Simulation summary

the gas-phase silylation Ni(CH2CHCH2)Cp + SiH4 → Ni(CH2CHCH2)(SiH3) + CpH was studied in transition-state theory with Eckart tunneling on PW6B95-D3(BJ)//ωB97X-D3(BJ) (remark: not checked against measurements; part of the path wasn't followed, so the barrier may be higher), where its log10 of the rate constant in cm³ molecule⁻¹ s⁻¹ (100 °C, high-pressure limit) equals -30.7, its log10 of the rate constant in cm³ molecule⁻¹ s⁻¹ (200 °C, high-pressure limit) equals -26.4, its log10 of the rate constant in cm³ molecule⁻¹ s⁻¹ (300 °C, high-pressure limit) equals -24.0 and its log10 of the rate constant in cm³ molecule⁻¹ s⁻¹ (400 °C, high-pressure limit) equals -22.3.
vacant O site in a stack of (010)-oriented monoclinic ZrO2 between TiN(001) contacts with 5.5×10¹⁴ more O atoms per cm² (6.7 Å from the electrode's outer plane at interface 1, in the monoclinic ZrO2, at a site bonded to 3 Zr, 9.2×10¹³ per cm²) was studied in HSE (remark: one site in one model), where its charge state at the electrode's Fermi level equals 2 e, its number of Bader electrons that the electrode gains from the defect equals 0.76 and its shortest distance across the vacancy, Zr-Zr equals 3.60 Å.
the homogeneous gas-phase protolytic reaction between ZrF4 and N2H4 producing Zr(NH2NH)F3 and HF was studied in PBE0-D3(BJ)//ωB97X-D3(BJ) (remark: the same calculation in ωB97M-V missed its lab check on activation energies; the saddle lies below the separated products), where its activation enthalpy at 298 K (from separated reactants, singlet path) equals 27.7 kJ/mol.
bulk GaN (P63mc) in which germanium occupies 2.78% of the gallium positions (impurity density 1.2×10²¹ cm⁻³) (periodic array of neutral dopants, at the undoped r2SCAN lattice, no spin-orbit coupling) was studied in LAK on r²SCAN geometries (remark: not checked against measurements), where its dopant scattering potential for electrons (rms matrix element times cell volume, between states 0.61 Å⁻¹ apart and 1.21 eV from the band edge) equals 73 eV Å³.
a free-standing (-111) slab of monoclinic (P21/c) HfO2 with 6 cation layers (bare, doped with 2 La for Hf and 1 O vacancy per 44 Å² cell, dopants in the second cation layer) was studied in one-shot HSE06 on r²SCAN+rVV10 orbitals and geometries (remark: not checked against measurements), where its solution energy (taking up hexagonal La2O3 and giving off monoclinic HfO2) equals 0.832 eV per La.
Within ωB97M-V//r²SCAN+rVV10, the reaction Hf(THF)* + 4 F* → Hf vacancy + HfF4(THF)(g) at a top Hf atom (originally bonded to 6 F) on (100) HfF4 surface (1.52 nm² cell) (remark: not checked against measurements) is found to have a desorption energy of the etch product of 4.40 eV.
Within r²SCAN+rVV10, Gd,Ta-codoped polar orthorhombic Hf0.5Zr0.5O2 (Pca2₁) with 6.25% Gd and 6.25% Ta on the cation sites (stress-free, one quasi-random Hf14Zr14Gd2Ta2O64 cell, uniform polarization reversal through the tetragonal structure) (remark: 4f levels left out) is found to have a volume per cation site (at the transition state) of 33.92 Å³ and a calculated band gap (at the transition state) of 4.3 eV.
an adlayer of atomic Cl on Si/Ti-terminated Ti5Si3(0001) (1.44 nm² cell) was studied in r²SCAN+rVV10//rev-vdW-DF2 (remark: not checked against measurements; the surface itself rearranges; run without spin, with rev-vdW-DF2's change with spin added; the program warned about an electronic state), where its mean formation energy per adsorbate (9.7 per nm², against Cl2(g)) equals -2.25 eV.
gaseous Mo(CO)4(SMe2) (name: tetracarbonyl(dimethyl sulfide)molybdenum) was studied in ωB97M-V//ωB97X-D3(BJ), where its root-mean-square radius of the extra electron's orbital in the relaxed anion equals 2.2 Å.
Within r²SCAN+rVV10, one H2 molecule in amorphous SiCN:H with a hydrogen content of 39 at.% (simulation cell Si36N22C28H54) (at one cell's lowest site, centred 2.61 Å from the nearest atom of the undisturbed glass, closest contact H to H 2.62 Å, at rest) (remark: the glass is a bond-switching model) is found to have a Bader charge of the molecule of 0.00 e, a bond length in the molecule of 0.747 Å, a largest displacement of an atom of the glass of 0.02 Å and a strain energy of the glass of 0.00 eV.
Within DFT-LDA, zinc blende Al0.67Sc0.33N doped with 16.7% In on the cation sites (stress-free, one quasi-random Al24Sc16In8N48 cell) (remark: not checked against measurements) is found to have a lattice constant a of 4.590 Å.
Within r²SCAN-D4//PBE0-D3(BJ), the gas-phase reaction Ti(NMe2)4(PH3) → Ti(NMe2)4 + PH3 (remark: not checked against measurements; a ligand is only loosely held) is found to have a bond dissociation enthalpy at 298 K of 9.4 kJ/mol.
Within rev-vdW-DF2, the decomposition of surface-bound CH2OH to surface-bound CH2 and OH on silicon-terminated tetragonal MoSi2(112) is found to have a C-O distance in the transition state (breaking bond) of 1.86 Å, a magnitude of the transition state's imaginary frequency (rigid slab) of 466 cm-1, a net Bader charge on the adsorbate in the transition state of -1.02 e and a zero-point correction to the forward barrier of -0.06 eV.
Within PBEsol at r²SCAN's lattice, a C–H defect pair (C_{O}–H_{i}) in alpha-Al2O3 (space group R-3c) (charge 0, C1 symmetry, local vibrational mode: the 2nd highest of 2, a bend or wag of H across its bond to C) is found to have a harmonic wavenumber of 1134 cm-1.
O substituting for Ni in an off-center position in Al3Ni5 (space group Cmmm) (the 4h Ni site, with the a axis shorter than b) was studied in r²SCAN + defect scattering theory (remark: not checked against measurements), where its residual resistivity in the dilute limit (averaged over directions) equals 29.9 μΩ cm per at.%, its residual resistivity in the dilute limit (along a) equals 21.6 μΩ cm per at.%, its residual resistivity in the dilute limit (along b) equals 44.1 μΩ cm per at.% and its residual resistivity in the dilute limit (along c) equals 24.0 μΩ cm per at.%.
Within ωB97M-V/SMD//B3LYP-D4, the aqueous cleavage of the Si-N bond of Si(NH2)2(OH)-NHSiH3 (a cluster model of silicon nitride) by H2F3⁻ (3 further explicit waters, etchant at 1 mol/L, associative path) (remark: this method missed its lab check; in ωB97M-V/SMD it lies below a neighboring minimum, so is no barrier from that side) is found to have a Gibbs energy of the fourth transition state relative to the separated reactants (H transfer, 25 °C) of -41.5 kJ/mol.